Calculated properties

monoclinic LuAM (0 1 1) in P2_1/c by r2SCAN meta-GGA -> surface energy 1.49 J m-2